Computed values

- wurtzite ZnO (P63mc), Br on O's site, charge +1, no free-carrier scattering, 1e20 defects/cm³, 300 K, relaxation-time approximation: PBEsol (partly with r²SCAN force constants) + T-matrix and Boltzmann transport (remark: the same calculation in r2SCAN missed its lab check on dopants that give free carriers; the defect's scattering is probably a little low) frequency up to which the spectral thermal conductivity integrates to 50% of κ_lat 1.8 THz, cutoff phonon mean free path for 50% accumulation of κ_lat 90 nm
- Sb occupying Si sites at the coincidence-lattice interface of B20-structured CoSi(001) against N-terminated TiN(111), area per solute 1.15 nm², supercell with 6:15 surface cells, rotation angle 0°, in-plane strains in TiN of 1.5% and -2.4%: r2SCAN (remark: not checked against measurements; an idealized interface, with no sites tried inside the TiN; r2SCAN probably overstates its magnetism; may not be fully relaxed; the host has moments that may be an artifact; the interface was relaxed in a higher electronic state) E_seg,min (from a substitutional site in bulk CoSi, negative if bound) -1.52 eV
- pristine RuAl(110), ordered monolayer of the sulfonic acid C10H5F17O3S (R-SO3H → RSO3* + ½ H2, R = 1H,1H,2H,2H-perfluorodecyl), molecules packed at 2.28 per nm², 2 to a cell: optB88-vdW on rev-vdW-DF2 geometries (remark: not checked against measurements; r2SCAN+rVV10's magnetism here may be an artefact) energy change per molecule on reaction of the gas with the uncoated surface (negative if energy is released) -2.76 eV
- IrSi (Pnma), MnP-type, b < a < c, (101)[010] shear, all other stress components relaxed: PBEsol (remark: not checked against measurements; in r2SCAN an instability sets in before the peak) engineering shear strain at peak shear stress 15.8 %
- gaseous YCl3(NMe3), name: trichloro(trimethylamine)yttrium: ωB97M-V without VV10//ωB97X-D3(BJ) (remark: not checked against measurements) isotropic static electronic polarizability 18.5 Å3
- β-Ga2O3 (C2/m), C on the O site (CO), O site (CN = 3, incl. 2 Ga_tet), net charge +4, off-site C after relaxation, interstitial-vacancy-pair-like: PBEsol (partly with r²SCAN force constants) + T-matrix (remark: not checked against measurements; the defect's scattering is probably a little low; a charged defect's resonance can depend on the cell's size; rough, as an atom is too loosely held to be harmonic) minimum resonant phonon-scattering frequency, sharp or broad, from the phase shifts δ(ω) 1.5 THz
- Hf(CH3O)4 + N2H4 → Hf(NH2NH)(CH3O)3 + CH3OH TS (protolysis, gas phase), S = 0 pathway: ωB97X-D3(BJ) magnitude of the imaginary wavenumber 960 cm⁻¹, Hirshfeld partial charge summed over the first reactant's atoms -0.15 e
- rutile SnO2(110), hydroxylated with 4.7 terminal OH/nm² and 4.7 bridging OH/nm², reaction O-ZnCl* + H2O → O-Zn(OH)* + HCl (co-reactant's ligand exchange; following O-H* + ZnCl2 → O-ZnCl* + HCl; the grafted Zn is bonded to one O and one OH of the surface), A = 1.29 nm² per surface cell: rev-vdW-DF2//r²SCAN+rVV10 (remark: not checked against measurements; sensitive to the slab's thickness) reactant adsorption energy (negative if bound) -0.97 eV, reaction energy at the most stable site found, from separated reactants to separated products 0.98 eV
- monoclinic HfO2 (P21/c), C on O's site next to Sc on Hf's site, charge 0, spin 1/2, on the O site with 3 Hf at a mean 2.08 Å, about C1 symmetry, nucleus: C with 1 O at 1.39 Å, 2 Hf at 2.25 to 2.49 Å and 1 Sc at 2.29 Å, part of the defect and with the most spin: r²SCAN on HSE06 geometries atomic spin population (Voronoi partitioning) 0.642 electrons
- second transition state in the aqueous cleavage of the Si-O bond of SiF3-OZr(OH)3 (a cluster model of a silicate of Zr) by HF2⁻, 3 further explicit waters, etchant at 1 mol/L, associative path; at this point: H transfer: ωB97M-V/SMD//B3LYP-D4 WBI(Si–O_leaving) 0.71, net atomic charge of the silicon centre from intrinsic atomic orbitals 2.03 e, charge of the departing O atom in the intrinsic atomic orbital basis -0.94 e
- AlNTi2 (P63/mmc), interstitial B diffusion, fast-diffusion direction, which lies in the (001) plane, B2H6/H2 atmosphere at 1 bar per gas, dilute-limit model excluding compound formation: r²SCAN + harmonic transition-state theory (remark: not checked against measurements) base-10 logarithm of the permeability in atoms per meter per second at 100 °C 2.0
- the second transition state in the aqueous cleavage of the Si-Si bond of SiH(OH)-SiH2 in the ring SiH(OH)(SiH2)5 (a cluster model of amorphous silicon) by HF2⁻, 3 further explicit waters, etchant at 1 mol/L, associative path; at this point: Si-Si breaks: B3LYP-D4/C-PCM silicon–silicon separation along the bond to the leaving group 3.400 Å, magnitude of the imaginary wavenumber 34 cm⁻¹
- zinc-blende GaAs (F-43m), Si on As's site next to a vacancy of As, charge +1, spin 1/2, about Cs symmetry, nucleus: Si with 4 Ga at 2.35 to 2.42 Å, part of the defect, 6.15 Å from the atom with the most spin: DD-PBE0 on HSE06 geometries (remark: this charge is never the stable one; the isotropic part lacks core polarization) A_iso(²⁹Si) 1.08 MHz, anisotropic part b of the silicon-29 hyperfine interaction (where A∥ = a + 2b) -0.17 MHz
- zinc-blende GaP (F-43m), O on P's site next to Zn on Ga's site, charge -1, spin 1/2, about Cs symmetry, nucleus: P with 4 Ga at 2.35 to 2.38 Å, 2.38 Å from the atom with the most spin, mean of 2 alike: DD-PBE0 on HSE06 geometries (remark: this charge is never the stable one) atomic spin population (Voronoi partitioning) 0.059 electrons
- MgSe4Zn3 (P-43m), Sr on the Zn site (SrZn), ordered compound, μi set to the pure elements: rev-vdW-DF2 with HSE06 band edges (remark: not converged with the cell's size; not checked against measurements) formation energy for EF in the middle of the band gap -1.25 eV, most stable charge state with the Fermi level at midgap 0.00 e
- single Ga adatom on TiN(111) with 1 ML of O occupying the sites of the next N layer: transition-state theory on rev-vdW-DF2 with r²SCAN+rVV10's prefactor (remark: the same calculation in r2SCAN+rVV10 missed its lab check on barriers; an idealized termination; only a scale, as the barrier is under 3 kT) jump rate per path along the easiest diffusion direction at 25 °C 4.1e+11 s⁻¹, jump rate per path along the easiest diffusion direction at 100 °C 5.3e+11 s⁻¹, jump rate per path along the easiest diffusion direction at 250 °C 7.3e+11 s⁻¹, jump rate per path along the easiest diffusion direction at 400 °C 8.7e+11 s⁻¹